DFT results

Task: estimate the r2SCAN meta-GGA result for Cu2ZnSnSe2S2 (Fmm2).
Answer: lattice contribution to the thermal conductivity at 300 K, maximized over direction (Boltzmann equation, r2SCAN functional) 8.14 W/(m·K)

Task: estimate the HSE06, with r²SCAN's spin-orbit correction and a shift set by hand result for BaZn2Se3 (Pmn21) (wavelength: 355, thickness: 2000, diameter: 80, bias: 5, gap: HSE06, bands: semilocal, shift: 0.9) (remark: with an input set by hand).
Answer: calculated photodiode band gap 3.26 eV

Q: What does r2SCAN meta-GGA give for Zr2Nb3Cd5 (Amm2)?
A: The ΔE_f is 0.00 eV/atom.

Q: What does r2SCAN meta-GGA give for MnAuSn intermetallic (No. 216)?
A: The average volume per atom is 21.3 Å³/atom.